DFT results

1. Ir1 Y1 Zn4 (F4̄3m, #216), neutral iridium-on-yttrium antisite (IrY), 24-atom host supercell, chemical potentials taken from the elemental phases: BLYP (remark: doubtful: it includes the strain energy of another functional's geometry) E_form 2.83 eV
2. InAl3B2P6 (P1), neutral Al vacancy (site 2 of 3), 24-atom cell, from the pure elements: vdW-DF2 (remark: doubtful: the cell, or its vacuum, may be too small for this result) E_form 3.32 eV
3. Hf3RhCoCuAl3 (P-6), neutral Hf vacancy, 27-atom cell, from the pure elements: r2SCAN+rVV10 (remark: doubtful: it includes the strain energy of another functional's geometry) E_form 3.89 eV
4. Ca2 Hf1 N4 Ta1 (P2/m, #10), neutral interstitial nitrogen (Nᵢ), 32-atom host supercell, chemical potentials taken from the elemental phases: BEEF-vdW (remark: doubtful: it includes the strain energy of another functional's geometry) E_form 3.04 eV
5. antiperovskite rubidium auride oxide (Pm3̄m, #221), neutral vacancy on the oxygen sublattice (VO), 40-atom host supercell, chemical potentials taken from the elemental phases: GGA-PBEsol (remark: doubtful) E_form 2.23 eV
6. In2Ga4AlSb7 (Imm2), neutral Sb-on-In antisite, 28-atom cell, from the pure elements: optPBE-vdW (remark: doubtful: it includes the strain energy of another functional's geometry) E_form 1.42 eV
7. Mo2 Nb1 W1 (P4/mmm, #123), neutral molybdenum-on-niobium antisite (MoNb), 32-atom host supercell, chemical potentials taken from the elemental phases: r2SCAN-L (remark: doubtful: it includes the strain energy of another functional's geometry) E_form 0.24 eV
8. Fe3 S4 Tl2 (C2/m, #12), neutral iron-on-thallium antisite (FeTl), 36-atom host supercell, chemical potentials taken from the elemental phases: LDA (remark: doubtful: it includes the strain energy of another functional's geometry) E_form 8.77 eV
9. C1 Fe1 Hf1 Ru2 (P4/mmm, #123), neutral hafnium-on-ruthenium antisite (HfRu), 30-atom host supercell, chemical potentials taken from the elemental phases: HSE (remark: doubtful: it includes the strain energy of another functional's geometry) E_form 1.67 eV
10. Ca2AuAg (Fm-3m), neutral Ag vacancy, 32-atom cell, from the pure elements: MACE-MPA-0 (machine-learned potential) E_form 0.56 eV
11. In5AlAs3Sb3 (Pm), neutral As vacancy (site 1 of 3), 24-atom cell, from the pure elements: rMS-RPBEl (remark: doubtful: it includes the strain energy of another functional's geometry) E_form 1.96 eV
12. Ba1 Bi1 F2 Sr1 (I4mm, #107), neutral vacancy on the barium sublattice (VBa), 25-atom host supercell, chemical potentials taken from the elemental phases: r²SCAN (remark: doubtful: it includes the strain energy of another functional's geometry) E_form 4.07 eV
13. Hg4S2SeTe (I-42m), neutral S vacancy, 32-atom cell, from the pure elements: GGA-PBEsol E_form 1.15 eV
14. BaPdN (P42/mmc), neutral H interstitial, 24-atom cell, from the pure elements: GGA-PBEsol E_form 0.15 eV
15. Cd1 Hg7 S4 Se4 (Pm, #6), neutral sulfur-on-selenium antisite (SSe) (site 1 of 4), 32-atom host supercell, chemical potentials taken from the elemental phases: LDA (remark: doubtful: it includes the strain energy of another functional's geometry) E_form -0.03 eV
16. ordered In₁.₅Ga₁.₅S₄ (Imm2, #44), neutral vacancy on the sulfur sublattice (VS) (site 2 of 4), 28-atom host supercell, chemical potentials taken from the elemental phases: GGA-PBEsol E_form 1.43 eV
17. Cd1 S2 Se2 Zn3 (R3m, #160), neutral vacancy on the zinc sublattice (VZn) (next to 4 S), 32-atom host supercell, chemical potentials taken from the elemental phases: GGA-PBEsol E_form 3.81 eV
18. Cu2 Mg4 Ni1 (R3̄m, #166), neutral magnesium-on-nickel antisite (MgNi), 28-atom host supercell, chemical potentials taken from the elemental phases: OFR2 (remark: doubtful: it includes the strain energy of another functional's geometry) E_form 0.46 eV
19. Be12Nb (I4/mmm), neutral Be vacancy (12-fold site), 52-atom cell, Nb-rich: GGA-PBEsol E_form 1.54 eV
20. Hg3 Se2 Te4 Zn3 (Pmm2, #25), neutral zinc-on-mercury antisite (ZnHg) (site 2 of 3), 24-atom host supercell, chemical potentials taken from the elemental phases: GGA-PBEsol E_form -0.65 eV
21. Ag1 Pt4 (R3̄m, #166), neutral vacancy on the platinum sublattice (VPt) (next to 12 Pt), 35-atom host supercell, Ag-rich regime: vdW-DF2 (remark: doubtful: it includes the strain energy of another functional's geometry) E_form -0.92 eV
22. Al3 Ca2 Mg1 Pt4 (P4̄m2, #115), neutral vacancy on the platinum sublattice (VPt) (site 3 of 3), 40-atom host supercell, chemical potentials taken from the elemental phases: HSE (remark: doubtful: it includes the strain energy of another functional's geometry) E_form 2.95 eV
23. Ca1 Cu4 In1 (F4̄3m, #216), neutral interstitial nitrogen atom (Nᵢ), 24-atom host supercell, chemical potentials taken from the elemental phases: HSE (remark: doubtful: it includes the strain energy of another functional's geometry) E_form 1.66 eV
24. Ir1 Pt3 Si4 Zr2 (P4̄m2, #115), neutral interstitial silicon (Siᵢ), 40-atom host supercell, chemical potentials taken from the elemental phases: r²SCAN E_form 3.71 eV
25. Au1 La2 Si2 Zn1 (P6̄m2, #187), neutral vacancy on the gold sublattice (VAu), 24-atom host supercell, chemical potentials taken from the elemental phases: WC (remark: doubtful: it includes the strain energy of another functional's geometry) E_form 2.25 eV
26. HfZr2 (P6/mmm), neutral Zr vacancy, 36-atom cell, Zr-rich: r²SCAN E_form 2.17 eV
27. Co3 Ti7 (P6₃mc, #186), neutral vacancy on the titanium sublattice (VTi) (site 3 of 3), 40-atom host supercell, Ti-rich regime: r²SCAN E_form 2.14 eV
28. VW (Pm-3m), neutral W vacancy, 32-atom cell, W-rich: vdW-DF3-opt2 (remark: doubtful: it includes the strain energy of another functional's geometry) E_form 3.82 eV
29. Au1 C2 Nb4 Zn1 (P6̄m2, #187), neutral interstitial carbon (Cᵢ), 32-atom host supercell, chemical potentials taken from the elemental phases: GGA-PBEsol E_form 1.07 eV
30. Hf3Sn2Se5Te5 (P1), neutral Se vacancy (site 2 of 5), 30-atom cell, from the pure elements: r2SCAN+D3(BJ) E_form 1.05 eV
31. Ge3 Hf1 La2 Rh4 (P4̄m2, #115), neutral hafnium-on-rhodium antisite (HfRh) (site 2 of 3), 30-atom host supercell, chemical potentials taken from the elemental phases: HSE (remark: doubtful: it includes the strain energy of another functional's geometry) E_form 1.96 eV
32. Nb2Ge (I4/mcm), neutral N interstitial, 24-atom cell, Nb-rich: r2SCAN+SOC (remark: doubtful: it includes the strain energy of another functional's geometry) E_form -0.83 eV